DFT results

Q: What does r2SCAN+rVV10 give for Fe<sub>2</sub>Au<sub>5</sub>As<sub>3</sub> (Pm)?
A: The density ρ is 13.67 g/cm^3, the decomposition energy (negative if stable) is 36 meV/atom, the E<sub>coh</sub> is 3.85 eV atom⁻¹ and the N(E<sub>F</sub>) is 0.23 per eV per atom.